When Mg4ZnSe5 (R3m) is calculated with the study of doping limits (r2SCAN, against HSE06's band edges), the n-type pinning energy below the CBM is -0.214 eV.
We ran the study of doping limits (r2SCAN+rVV10, against HSE06's band edges) on Ba5Sb4 (Cmce) and found that its n-type pinning energy below the CBM is -0.23 eV and its Fermi-level limit for hole doping, measured upward from the top of the valence band is -0.59 eV.
We ran the study of doping limits (r2SCAN, against HSE06's band edges) on La2HfO5 (Pnma) and found that its n-type pinning energy below the CBM is 0.49 eV and its Fermi-level limit for hole doping, measured upward from the top of the valence band is 1.32 eV.
When Mg3CdSe4 (P-43m) is calculated with the study of doping limits (r2SCAN+rVV10, against HSE06's band edges), the n-type pinning energy below the CBM is -0.27 eV and the Fermi-level limit for hole doping, measured upward from the top of the valence band is 0.27 eV.
We ran the study of doping limits (r2SCAN+rVV10, against HSE06's band edges) on Bi2GeTe4 (R-3m) and found that its n-type pinning energy below the CBM is 0.59 eV and its Fermi-level limit for hole doping, measured upward from the top of the valence band is 0.39 eV.
We ran the study of doping limits (r2SCAN, against HSE06's band edges) on BaAl4Sb2O12 (I4/m) and found that its n-type pinning energy below the CBM is 1.29 eV and its Fermi-level limit for hole doping, measured upward from the top of the valence band is 1.42 eV.
When RbScO2 (R-3m) is calculated with the study of doping limits (r2SCAN+rVV10, against HSE06's band edges), the n-type pinning energy below the CBM is 1.606 eV and the Fermi-level limit for hole doping, measured upward from the top of the valence band is 0.39 eV.
We ran the study of doping limits (r2SCAN, against HSE06's band edges) on CuGaTeS (Cc) and found that its n-type pinning energy below the CBM is 0.64 eV and its Fermi-level limit for hole doping, measured upward from the top of the valence band is -0.23 eV.
When Li3Ba2NbN4 (C2/c) is calculated with the study of doping limits (r2SCAN+rVV10, against HSE06's band edges), the n-type pinning energy below the CBM is 0.96 eV, the Fermi-level limit for hole doping, measured upward from the top of the valence band is 1.04 eV and the higher of the two doping limits, each measured into the gap from its band edge is 1.04 eV.
When MgZnS2 (P-4m2) is calculated with the study of doping limits (r2SCAN+rVV10, against HSE06's band edges), the n-type pinning energy below the CBM is 0.11 eV, the Fermi-level limit for hole doping, measured upward from the top of the valence band is 0.16 eV and the higher of the two doping limits, each measured into the gap from its band edge is 0.16 eV.
We ran the study of doping limits (r2SCAN, against HSE06's band edges) on AgGaTeS (Cc) and found that its n-type pinning energy below the CBM is 0.49 eV, its Fermi-level limit for hole doping, measured upward from the top of the valence band is -0.09 eV and its lesser of the p-type doping limit above E_V and the n-type doping limit below E_C is -0.09 eV.
When CuInSeS (I212121) is calculated with the study of doping limits (r2SCAN+rVV10, against HSE06's band edges), the n-type pinning energy below the CBM is -0.14 eV and the Fermi-level limit for hole doping, measured upward from the top of the valence band is -0.19 eV.
When MgZn2Se3 (Cc) is calculated with the study of doping limits (r2SCAN, against HSE06's band edges), the n-type pinning energy below the CBM is -0.11 eV, the Fermi-level limit for hole doping, measured upward from the top of the valence band is -0.15 eV and the lesser of the p-type doping limit above E_V and the n-type doping limit below E_C is -0.15 eV.
We ran the study of doping limits (r2SCAN+rVV10, against HSE06's band edges) on KLaSiSe4 (P21) and found that its n-type pinning energy below the CBM is 0.85 eV.
We ran the study of doping limits (r2SCAN, against HSE06's band edges) on ScAlN2 (Pna21) and found that its n-type pinning energy below the CBM is -0.25 eV and its Fermi-level limit for hole doping, measured upward from the top of the valence band is 0.60 eV.
We ran the study of doping limits (r2SCAN, against HSE06's band edges) on TiSn2O6 (P42/mnm) and found that its n-type pinning energy below the CBM is -0.54 eV and its Fermi-level limit for hole doping, measured upward from the top of the valence band is 1.03 eV.
When ferroelectric LiNbO3 (R3c) is calculated with the study of doping limits (r2SCAN, against HSE06's band edges), the n-type pinning energy below the CBM is 0.476 eV and the Fermi-level limit for hole doping, measured upward from the top of the valence band is 2.12 eV.
When ScAlCO (P63mc) is calculated with the study of doping limits (r2SCAN+rVV10, against HSE06's band edges), the n-type pinning energy below the CBM is -0.58 eV and the Fermi-level limit for hole doping, measured upward from the top of the valence band is 0.34 eV.
We ran the study of doping limits (r2SCAN+rVV10, against HSE06's band edges) on Bi3SbTe6 (R-3m) and found that its n-type pinning energy below the CBM is 0.00 eV and its Fermi-level limit for hole doping, measured upward from the top of the valence band is -0.26 eV.
When Ba2Lu2O5 (Ima2) is calculated with the study of doping limits (r2SCAN, against HSE06's band edges), the n-type pinning energy below the CBM is 0.32 eV and the Fermi-level limit for hole doping, measured upward from the top of the valence band is 0.32 eV.
We ran the study of doping limits (r2SCAN, against HSE06's band edges) on Mg2SnGeP4 (I-4) and found that its n-type pinning energy below the CBM is 0.40 eV, its Fermi-level limit for hole doping, measured upward from the top of the valence band is 0.65 eV and its lesser of the p-type doping limit above E_V and the n-type doping limit below E_C is 0.40 eV.
When CuPS (Pnma) is calculated with the study of doping limits (r2SCAN, against HSE06's band edges), the n-type pinning energy below the CBM is -0.19 eV, the Fermi-level limit for hole doping, measured upward from the top of the valence band is -1.56 eV and the lesser of the p-type doping limit above E_V and the n-type doping limit below E_C is -1.56 eV.
When ZrTiS4 (P-3m1) is calculated with the study of doping limits (r2SCAN+rVV10, against HSE06's band edges), the n-type pinning energy below the CBM is -0.69 eV and the Fermi-level limit for hole doping, measured upward from the top of the valence band is 0.92 eV.
We ran the study of doping limits (r2SCAN, against HSE06's band edges) on Rb2ZnGeSe4 (I-42m) and found that its n-type pinning energy below the CBM is 1.29 eV, its Fermi-level limit for hole doping, measured upward from the top of the valence band is 0.22 eV and its higher of the two doping limits, each measured into the gap from its band edge is 1.29 eV.
When Y2Se5O13 (P-1) is calculated with the study of doping limits (r2SCAN+rVV10, against HSE06's band edges), the n-type pinning energy below the CBM is 1.72 eV.
We ran the study of doping limits (r2SCAN+rVV10, against HSE06's band edges) on β-CdIn2Se4 (I-4) and found that its n-type pinning energy below the CBM is -0.26 eV, its Fermi-level limit for hole doping, measured upward from the top of the valence band is 0.81 eV and its lesser of the p-type doping limit above E_V and the n-type doping limit below E_C is -0.26 eV.
When K2SrCdSb2 (Pmc21) is calculated with the study of doping limits (r2SCAN, against HSE06's band edges), the n-type pinning energy below the CBM is -0.31 eV and the Fermi-level limit for hole doping, measured upward from the top of the valence band is -0.04 eV.
When Cd4TeSe2S (I-42m) is calculated with the study of doping limits (r2SCAN+rVV10, against HSE06's band edges), the n-type pinning energy below the CBM is -0.75 eV and the Fermi-level limit for hole doping, measured upward from the top of the valence band is -0.08 eV.
We ran the study of doping limits (r2SCAN, against HSE06's band edges) on Cu2ZnSiTe4 (I-42m) and found that its n-type pinning energy below the CBM is 0.666 eV and its Fermi-level limit for hole doping, measured upward from the top of the valence band is -0.11 eV.
We ran the study of doping limits (r2SCAN+rVV10, against HSE06's band edges) on CuHg2InTe4 (Pmn21) and found that its n-type pinning energy below the CBM is 0.028 eV and its Fermi-level limit for hole doping, measured upward from the top of the valence band is -0.06 eV.
When BaSr2In6O12 (P-6) is calculated with the study of doping limits (r2SCAN, against HSE06's band edges), the n-type pinning energy below the CBM is 1.00 eV and the Fermi-level limit for hole doping, measured upward from the top of the valence band is 1.58 eV.
When Cd4BeTe5 (I-4) is calculated with the study of doping limits (r2SCAN+rVV10, against HSE06's band edges), the n-type pinning energy below the CBM is 0.196 eV and the Fermi-level limit for hole doping, measured upward from the top of the valence band is -0.38 eV.